{"formula": "strontium gadolinium oxide (Sr2Gd2O5)", "sg": "No. 164", "xc": "r²SCAN", "mean atomic volume [Å³/atom]": 15.6}
{"formula": "tungsten manganese aluminum silicide (WMn5Al6Si6)", "sg": "No. 99", "xc": "r²SCAN", "ΔEf [eV per atom]": -0.28}